crystal & space group & theory & ΔH$_f$ [eV/atom] \\
\hline
triclinic magnesium hexafluoroantimonate & P$\bar{1}$ & r²SCAN+rVV10 & -2.79 \\
tetragonal O$_4$SnV & I4$_1$md & r²SCAN+U & -2.18 \\
hexagonal Ca$_3$O$_3$S$_4$V$_2$ & P6$_3$ & r2SCAN & -2.33 \\
trigonal Ga$_2$Mg$_2$S$_5$ & P$\bar{3}$m1 & r²SCAN+rVV10 & -1.22 \\
orthorhombic GeO$_4$V & Cmmm & r²SCAN+U & -2.19 \\
cubic P$_2$SeSr$_4$ & Fd$\bar{3}$m & r²SCAN+rVV10 & -1.50 \\
triclinic AuF$_{12}$Sb$_2$ & P$\bar{1}$ & r²SCAN+rVV10 & -2.17 \\
rhombohedral silver orthoborate & R32 & r2SCAN & -0.97 \\
tetragonal Be$_2$F$_7$LiNa$_2$ & P$\bar{4}$2$_1$m & r2SCAN & -3.31 \\
monoclinic S$_5$SeSr$_6$ & C2/m & r²SCAN+rVV10 & -2.47 \\
rhombohedral BMg & R$\bar{3}$m & r²SCAN+rVV10 & -0.13 \\
monoclinic AuBr$_2$Cl$_2$Rb & C2/c & r²SCAN+rVV10 & -1.03 \\